| compound | functional | remark | result |
|---|---|---|---|
| reaction Ti(CH3CH(CH3)O)4(NH2)* + H* → Ti(CH3CH(CH3)O)3(NH2)* + CH3CH(CH3)OH* on N/Ti-terminated TiN(100) | rev-vdW-DF2 | the saddle is only one stage's, and another may be higher; the barrier may be too low, as DFT didn't follow the whole path; DFT didn't follow the whole path | r(Ti···O) of the scissile bond in the transition structure 2.94 angstrom; length of the forming O-H bond in the transition state 0.99 angstrom; abs(ν_imag) at the TS, rigid slab 158 cm-1; net Bader charge on the adsorbate in the activated complex -0.51 e; ZPE correction to Ea,fwd 0.12 eV |
| reaction Ti(CH3CH(CH3)O)4* → Ti(CH3CH(CH3)O)3* + CH3CH(CH3)O* on Al-terminated γ-TiAl(110) | rev-vdW-DF2 | - | r(Ti···O) of the scissile bond in the transition structure 3.05 angstrom; abs(ν_imag) at the TS, rigid slab 153 cm-1; net Bader charge on the adsorbate in the activated complex -2.13 e; ZPE correction to Ea,fwd -0.04 eV |
| reaction Ti(CH3CH(CH3)O)2* → Ti(CH3CH(CH3)O)* + CH3CH(CH3)O* on Al-terminated Al3Ti(110) | rev-vdW-DF2 | the program warned about an electronic state | r(Ti···O) of the scissile bond in the transition structure 3.01 angstrom; abs(ν_imag) at the TS, rigid slab 60 cm-1; net Bader charge on the adsorbate in the activated complex -0.50 e; ZPE correction to Ea,fwd -0.02 eV |
| the reaction Ti(CH3C(CH3)O)* → Ti* + CH3C(CH3)O* on Si-terminated C49-TiSi2(021) (axes a < c < b) | rev-vdW-DF2 | the saddle has no imaginary mode on a rigid slab | r(Ti···O) of the scissile bond in the transition structure 3.27 angstrom; net Bader charge on the adsorbate in the activated complex -0.30 e; ZPE correction to Ea,fwd -0.01 eV |